Relaxed structures from a DFT study of 4H-SiC (P63mc) with S on 2.78% of the Si sites (1.3×10²¹ cm⁻³); periodic array of neutral dopants, site beside 4 C (hexagonal), at the undoped r2SCAN lattice

They can include metastable forms, forms that only their symmetry keeps from distorting, and reference structures, such as a clean host or a free molecule. Many lattices were held, and may come from another functional.

A doped cell (36 C, 1 S and 35 Si atoms), relaxed in r2SCAN on the undoped crystal's lattice:
72
Lattice="9.2335 0 0 -4.6167 7.9964 0 0 0 10.0772" pbc="T T T"
Si -1.51 2.681 0.009
Si -3.05 5.349 0.009
Si 3.049 5.331 0.026
Si 1.524 7.972 0.026
S 4.463 7.908 0.108
C 3.063 0 1.869
C 1.532 2.653 1.869
C 4.614 2.664 1.887
C 7.686 2.659 1.889
C -0.014 5.323 1.886
C 3.059 5.319 1.905
C 6.146 5.327 1.889
C 4.532 7.948 1.912
C 1.519 7.986 1.905
Si -0.005 1.787 2.508
Si 3.07 1.772 2.509
Si 6.142 1.769 2.526
Si -1.546 4.439 2.527
Si 1.522 4.427 2.517
Si 4.603 4.434 2.526
Si -3.071 7.098 2.508
Si -0.022 7.101 2.517
Si 3.013 7.07 2.567
C -0.007 1.764 4.398
C 3.074 1.775 4.403
C 6.149 1.771 4.419
C -1.548 4.437 4.423
C 1.531 4.443 4.405
C 4.608 4.439 4.419
C -3.092 7.108 4.398
C -0.003 7.101 4.405
C 3.063 7.1 4.441
Si 1.536 2.671 5.023
Si 4.607 2.66 5.044
Si 7.687 2.655 5.042
Si -0.003 5.329 5.041
Si 6.143 5.33 5.042
Si -1.536 7.991 5.023
Si 4.611 7.993 5.046
Si 3.069 5.324 5.054
Si 1.528 7.992 5.054
C 0.03 0.017 6.939
C 6.166 0.003 6.942
C 1.537 2.694 6.885
C 4.614 2.664 6.933
C 7.694 2.658 6.939
C 0 5.331 6.927
C 3.085 5.339 6.942
C 6.149 5.335 6.939
C -1.515 7.98 6.885
Si 1.617 0.933 7.549
Si 0.01 3.552 7.549
Si -1.536 6.229 7.549
Si 4.614 0.887 7.57
Si 7.721 0.876 7.552
Si 3.075 3.552 7.57
Si 6.153 3.552 7.556
Si 1.538 6.219 7.562
Si 4.619 6.249 7.552
C 1.882 1.087 9.286
C 0.018 3.551 9.445
C -1.532 6.236 9.445
C 7.685 0.841 9.498
C 4.688 0.892 9.461
C 3.117 3.614 9.461
C 6.171 3.563 9.453
C 1.532 6.215 9.46
C 4.571 6.235 9.498
Si 3.113 0.043 10.037
Si 1.593 2.675 10.037
Si 4.625 2.67 10.073
Si -0.007 5.327 10.073

A doped cell (36 C, 1 S and 35 Si atoms), relaxed in r2SCAN on the undoped crystal's lattice:
72
Lattice="9.2335 0 0 -4.6167 7.9964 0 0 0 10.0772" pbc="T T T"
C 0.031 0.018 1.845
C 6.125 0.018 1.845
C 3.078 5.295 1.845
C 3.078 0.002 1.89
C 1.541 2.664 1.89
C 4.615 2.664 1.89
C 7.695 2.663 1.888
C 0.002 5.332 1.888
C 6.154 5.332 1.888
S 3.078 7.108 1.917
Si -0.01 1.794 2.549
Si 3.078 1.777 2.531
Si 6.166 1.794 2.549
Si -1.539 4.442 2.528
Si 1.519 4.443 2.549
Si 4.636 4.443 2.549
Si -3.068 7.091 2.549
Si -0.01 7.091 2.549
C -0.001 1.776 4.424
C 3.078 1.777 4.419
C 6.157 1.776 4.424
C -1.539 4.442 4.414
C 1.539 4.444 4.424
C 4.617 4.444 4.424
C -3.079 7.107 4.424
C 0.001 7.107 4.424
C 3.078 7.108 4.511
Si -1.539 2.665 5.044
Si 1.538 2.666 5.044
Si 4.618 2.666 5.044
Si -3.078 5.331 5.044
Si 0 5.331 5.044
Si 3.078 5.372 5.039
Si -1.539 7.995 5.044
Si 1.574 7.976 5.039
Si 4.581 7.976 5.039
C 0.014 0.008 6.94
C 3.078 0 6.927
C 6.142 0.008 6.94
C -1.539 2.669 6.926
C 1.539 2.666 6.927
C 4.617 2.666 6.927
C -3.075 5.329 6.926
C -0.003 5.329 6.926
C 3.078 5.315 6.94
Si 7.695 0.888 7.543
Si 1.539 6.219 7.543
Si 4.617 6.219 7.543
Si 1.544 0.891 7.556
Si 4.612 0.891 7.556
Si 3.078 3.548 7.556
Si 0.001 3.554 7.556
Si 6.155 3.554 7.556
Si -1.539 6.22 7.556
C 1.549 0.894 9.447
C 4.607 0.894 9.447
C 7.695 0.903 9.436
C 3.078 3.543 9.447
C 1.527 6.212 9.436
C 4.629 6.212 9.436
C 0 3.554 9.455
C 6.155 3.554 9.455
C -1.539 6.22 9.455
Si 6.157 -0.001 10.019
Si 9.232 -0.001 10.019
Si 3.078 5.332 10.019
Si 3.078 0.002 10.072
Si -1.539 2.666 10.069
Si 1.541 2.664 10.072
Si 4.615 2.664 10.072
Si -3.077 5.331 10.069
Si -0.001 5.331 10.069

A doped cell (36 C, 1 S and 35 Si atoms), relaxed in r2SCAN on the undoped crystal's lattice:
72
Lattice="9.2335 0 0 -4.6167 7.9964 0 0 0 10.0772" pbc="T T T"
S 0 0 0.011
Si -1.544 2.689 0.009
Si 1.544 2.689 0.009
Si -3.06 5.315 0.009
Si 0 5.331 0
Si 3.06 5.315 0.009
Si -1.516 7.989 0.009
Si 1.516 7.989 0.009
C 0 0 1.893
C 3.082 0 1.893
C 6.152 0 1.893
C -1.541 2.669 1.893
C 1.541 2.669 1.893
C 4.617 2.665 1.887
C -3.076 5.328 1.893
C 0 5.331 1.89
C 3.076 5.328 1.893
Si 0 1.802 2.519
Si 3.081 1.779 2.523
Si 6.153 1.779 2.523
Si -1.537 4.444 2.527
Si 1.537 4.444 2.527
Si 4.617 4.439 2.523
Si -3.056 7.095 2.519
Si 0 7.105 2.527
Si 3.056 7.095 2.519
C 0 1.773 4.411
C 3.078 1.777 4.416
C 6.156 1.777 4.416
C -1.537 4.443 4.416
C 1.537 4.443 4.416
C 4.617 4.442 4.416
C -3.081 7.11 4.411
C 0 7.106 4.416
C 3.081 7.11 4.411
Si 0 0 5.044
Si -1.539 2.667 5.039
Si 1.539 2.667 5.039
Si 4.617 2.665 5.043
Si -3.076 5.33 5.039
Si 0 5.331 5.045
Si 3.076 5.33 5.039
Si -1.537 7.995 5.039
Si 1.537 7.995 5.039
C -1.538 2.668 6.924
C 1.538 2.668 6.924
C 4.617 2.665 6.932
C -3.075 5.331 6.924
C 0 5.331 6.931
C 3.075 5.331 6.924
C -1.537 7.994 6.924
C 1.537 7.994 6.924
C 0 0 6.957
Si 1.554 0.897 7.553
Si 4.617 0.888 7.561
Si 7.679 0.897 7.553
Si 0 3.553 7.557
Si 3.077 3.554 7.561
Si 6.156 3.554 7.561
Si -1.539 6.22 7.557
Si 1.539 6.22 7.557
Si 4.617 6.202 7.553
C 1.65 0.953 9.437
C 7.583 0.953 9.437
C 4.617 6.091 9.437
C 4.617 0.885 9.455
C 0 3.555 9.454
C 3.074 3.556 9.455
C 6.159 3.556 9.455
C -1.538 6.219 9.454
C 1.538 6.219 9.454
Si 4.617 2.665 10.076

A doped cell (36 C, 1 S and 35 Si atoms), relaxed in r2SCAN on the undoped crystal's lattice:
72
Lattice="9.2335 0 0 -4.6167 7.9964 0 0 0 10.0772" pbc="T T T"
Si 0.022 0.012 0.044
Si 3.077 0.005 0.01
Si -1.532 2.664 0.004
Si 1.543 2.662 0.01
Si 4.628 2.671 0.009
Si -3.075 5.337 0.004
Si -0.005 5.327 0.004
C 0.086 0.049 1.856
C 6.112 0.006 1.887
C -1.53 2.665 1.892
C 1.543 2.675 1.894
C 4.622 2.667 1.898
C -3.073 5.338 1.892
C -0.014 5.323 1.884
C 3.062 5.288 1.887
C -1.528 7.994 1.894
Si 0.012 1.739 2.497
Si 3.071 1.772 2.519
Si 6.18 1.798 2.533
Si -1.542 4.44 2.517
Si 1.506 4.426 2.534
Si 4.648 4.452 2.533
Si -3.104 7.136 2.497
Si -0.03 7.087 2.533
S 2.588 6.824 2.717
C -0.004 1.778 4.404
C 3.075 1.775 4.418
C 6.156 1.771 4.423
C -1.544 4.439 4.415
C 1.528 4.426 4.424
C 4.612 4.444 4.423
C -3.078 7.102 4.404
C -0.019 7.105 4.423
C 3.036 7.083 4.433
Si 0.016 0.008 4.994
Si -1.533 2.663 5.041
Si 1.531 2.653 5.041
Si 4.61 2.661 5.044
Si -3.076 5.336 5.041
Si -0.007 5.326 5.045
Si -1.553 7.995 5.041
Si 6.104 0.007 5.073
Si 3.059 5.281 5.073
C 3.079 -0.001 6.928
C 6.156 0 6.943
C -1.537 2.666 6.928
C 1.54 2.665 6.928
C 4.617 2.665 6.934
C -3.076 5.331 6.928
C 0 5.33 6.934
C 3.079 5.33 6.943
C 4.609 7.991 6.898
Si 1.539 0.888 7.554
Si 4.612 0.89 7.572
Si 7.706 0.89 7.559
Si 3.077 3.548 7.572
Si 0.002 3.551 7.564
Si 6.16 3.555 7.563
Si -1.54 6.221 7.564
Si 1.536 6.217 7.567
Si 4.625 6.227 7.559
C 1.554 0.896 9.431
C 7.713 0.89 9.449
C 4.628 6.233 9.45
C 4.629 0.889 9.471
C 0.006 3.554 9.456
C 3.086 3.563 9.471
C 6.163 3.557 9.456
C -1.535 6.223 9.456
C 1.544 6.222 9.463
Si 6.185 0.005 10.057
Si 3.098 5.352 10.057
